Ti3NiIr2In2Al (Amm2) / DFT (r2SCAN) / G 81.3 GPa / Young's modulus (Y) 210 GPa / Poisson ratio 0.29 / volumetric mass density 9.79 g/cc / bulk modulus 165 GPa / Ranganathan–Ostoja-Starzewski anisotropy index 0.13
hexagonal GdMgGa (P-62m, No. 189) / DFT (r2SCAN) / mean atomic volume 23.0 Å^3/atom
CsCl-type RhAl / DFT (r2SCAN) / absorption cross section per particle volume (C_abs/V) for a small sphere immersed in water, 400 to 700 nm 17 μm²/μm³ / absorption cross section per particle volume (C_abs/V) for a small sphere immersed in water, 700 to 1350 nm 7.5 μm²/μm³
Sc4SiTe2S (P2/m) / DFT (r2SCAN) / calculated band-gap energy 0.00 eV
CaMg3Ni (Cmmm) / DFT (r2SCAN) / Re(ε) at 633 nm -13 / ε″(633 nm) 16
orthorhombic ScNbSb (Pnma, No. 62) / DFT (r2SCAN) / Fermi-level DOS projected onto Sc 3d orbitals (per eV per Sc atom) 0.56 / Fermi-level DOS projected onto Nb 4d orbitals (per eV per Nb atom) 0.64 / Fermi-level DOS projected onto Sb 5s orbitals (per eV per Sb atom) 0.006 / Fermi-level DOS projected onto Sb 5p orbitals (per eV per Sb atom) 0.058
Bi2IrO6 (P42/mnm) / DFT (r2SCAN) / formation energy -1.01 eV atom⁻¹
orthorhombic Ba2GeO4 (Pna2_1, No. 33) / DFT (r2SCAN) / average Ba Bader charge 1.60 e / average Ge Bader charge 2.35 e / average O Bader charge -1.39 e
monoclinic C22H14 (P2_1, No. 4) / r2SCAN+rVV10 shifted to the HSE06 gap / refractive index at 589 nm for light polarized at 15° to a 1.74 / index of refraction along b at a wavelength of 589 nm 2.08 / 589 nm refractive index for polarization 15° off the c-axis 2.70
cubic ordered CsSr0.5Ca0.5Br3 (Fm-3m, No. 225) / r2SCAN+rVV10 / E(VB) − E(VB−1) 0.00 eV
tetragonal Ca2MgAu3Al4 (P-4m2, No. 115) / DFT (r2SCAN) / number of electrons in occupied 5d states per Au atom 9.6 / occupied Au 5d band center relative to the Fermi level -5.46 eV / number of electrons in occupied 3p states per Al atom 2.7 / occupied Al 3p band center relative to the Fermi level -2.78 eV
rhombohedral Pu4MoO10 (R-3m, No. 166) / DFT (r2SCAN) / density-of-states mass of conduction electrons 11 m0 / conduction band effective density of states N_c at 300 K 9.7e+20 per cm³ / spacing of the two lowest conduction bands in the spin channel of the CBM 0.00 eV / effective mass of holes 4.9 m0 / hole DOS effective mass 4.2 m0 / N_V (300 K) 2.1e+20 per cm³
monoclinic KScF4 (C2/m, No. 12) / DFT (r2SCAN) / G 21.2 GPa / Young's modulus (Y) 53.7 GPa / Poisson ratio 0.27 / volumetric mass density 2.65 g/cc / bulk modulus 32.7 GPa / Ranganathan–Ostoja-Starzewski anisotropy index 1.9
orthorhombic Mg2Mn3O8 (Pmn2_1, No. 31) / r2SCAN+U / N_V (300 K) 9.7e+20 per cm³ / valence-band separation E_v1 − E_v2 within the VBM spin channel 0.00 eV / absolute VBM↑–VBM↓ separation 0.21 eV
Zr6P2S (C2/m) / DFT (r2SCAN) (remark: metallic, and in good metals electrons carry most of the heat) / Pugh's ratio B/G 1.98 / speed of sound (longitudinal) 6.01 km/s / shear wave velocity 3.30 km/s / mean sound speed 3.68 km/s / Debye temperature 407 K / amorphous limit of the lattice thermal conductivity 0.97 W/m·K
PtRuO4 (Cmmm) / hybrid DFT (HSE06) / calculated band-gap energy 1.43 eV
Pa4OsRh3 (Pmm2) / DFT (r2SCAN) / (ρλ)_max (worst transport axis) 19.9 ×10⁻¹⁶ Ω m²
Hf2AlGe3 (Amm2) / DFT (r2SCAN) / average Hf Bader charge 1.37 e / average Al Bader charge 0.75 e / average Ge Bader charge -1.16 e
Ca2LaRuO6 (P21/c) / DFT (r2SCAN) / elastic stiffness C46 4.4 GPa
orthorhombic LiO2 (Pbca, No. 61) / r2SCAN shifted to the HSE06 gap / static index of refraction (electronic only) 1.70 / electronic part of the relative permittivity (ε_el) 2.89 / real part of the complex refractive index at 589 nm 1.88 / static electronic birefringence 0.156 / double refraction for 589 nm light 0.305 / photon energy hν at the 1 per micron onset of direct absorption 2.31 eV
monoclinic C12H12CuN4O4 (C2/c, No. 15) / r2SCAN+rVV10 / conduction-band effective mass 19.00 m0
monoclinic La2PdPtO6 (C2/m, No. 12) / DFT (r2SCAN) / effective mass of electrons at an angle of 5° to the crystallographic c axis 0.74 m0 / m_e* along b 1.2 m0 / conduction-band effective mass 5° off the bc-plane normal 3.8 m0
tetragonal Ba2Ag3Ga5 (P-4m2, No. 115) / DFT (r2SCAN) / (ρλ)_max (worst transport axis) 43.0 ×10⁻¹⁶ Ω m²
Y2O2Te (I4/mmm) / DFT (r2SCAN) / mean Y Bader volume 13.9 Å3 / mean O Bader volume 13.3 Å3 / mean Te Bader volume 41.5 Å3
monoclinic La2AgF8 (C2/m, No. 12) / DFT (r2SCAN) / bulk elastic modulus 36 GPa
cubic SrY12Ni6 (Im-3, No. 204) / DFT (r2SCAN) / imaginary dielectric function ε_2 (interband only) at 0.5 eV 84 / imaginary dielectric function ε_2 (interband only) at 0.75 eV 45 / imaginary dielectric function ε_2 (interband only) at 1 eV 42 / imaginary dielectric function ε_2 (interband only) at 1.25 eV 28 / imaginary dielectric function ε_2 (interband only) at 1.5 eV 23 / imaginary dielectric function ε_2 (interband only) at 2 eV 21
orthorhombic NdIrGe (Pnma, No. 62) / DFT (r2SCAN) / DOS(E_F) (with SOC) 0.53 per eV per atom
orthorhombic Ti4Ru3Pd (Pmmm, No. 47) / DFT (r2SCAN) / mean atomic volume 14.7 Å^3/atom
trigonal RbFe(SeO4)2 (P321, No. 150) / r2SCAN+U / average Rb Bader charge 0.91 e / average Fe Bader charge 2.06 e / average Se Bader charge 3.01 e / average O Bader charge -1.12 e
triclinic MgCoFe2Ti3(PO4)6 (P1, No. 1) / r2SCAN+U / mean atomic volume 12.2 Å^3/atom
ScWMo (Imma) / DFT (r2SCAN) / bulk elastic modulus 179 GPa
Li3GaP2 (Ibam) / DFT (r2SCAN) / conduction-band effective mass 0.38 m0